DFT results

PBE run on CuGaPCl [I212121], -0.5% biaxial strain in the (001) plane finished: mean electron effective mass = 0.18 m_e